DFT results

Q: What does r2SCAN meta-GGA give for a cadmium atom occupying a gallium lattice site (Cd_{Ga}) (site 1 of 3) in Ga4InPt3La2 [C222] (on 1 of 12 sublattice sites)?
A: The N(E) within ~0.4 eV of E_F is 0.545 states/eV per atom.

Task: estimate the HSE06 hybrid DFT result for Cd substituting for Mn in CsMnF4 [P4/n] (1 in 4).
Answer: ΔE_sub 3.14 eV